Calculated properties

With HSE06 hybrid DFT, we obtain for LaFeSi (P4/nmm) (+3% biaxial strain in the (100) plane) a calculated VBM–CBM gap of 0.00 eV.

Calculations on ordered CdS0.4Se0.4Te0.2 (P1) with HSEsol yield a calculated VBM–CBM gap of 0.32 eV.